Simulation summary

- 1T-SnSSe, Sb_Se defect, under +0.75% of biaxial strain in the (0001) plane, 1 in 9: DFT (LDA) calculated HOMO-LUMO gap 0.000 eV
- theta-TaN (P-6m2), neutral N interstitial, 36-atom cell: DFT (PBE) density of states N(E) averaged over approximately E_F ± 0.4 eV 0.105 states/eV per atom